B4SbP3 (space group P-43m) by DFT-PBE -> formation energy -0.10 eV per atom
BaAl2TiO6 (space group No. 155) by DFT-PBE -> formation energy -2.69 eV per atom
BaPd2Bi2 (space group No. 123) by vdW-DF-cx (remark: doubtful: it includes the strain energy of another functional's geometry) -> formation energy -0.48 eV per atom
Y3AlSi6N8O6 (space group Cm) by DFT-PBE (remark: doubtful: it includes the strain energy of another functional's geometry) -> formation energy -1.98 eV per atom